| Compound | Symmetry | Case | Functional | Volume [A^3/atom] |
|---|---|---|---|---|
| ZrSnS2Se2 | #156 | -2.4% (0001) biaxial strain | r²SCAN+D3(BJ) | 23.5 |
| BaSrGeAs2 | P21 | -0.75% biaxial strain in the (001) plane | MACE-MPA-0 (machine-learned potential) | 30.0 |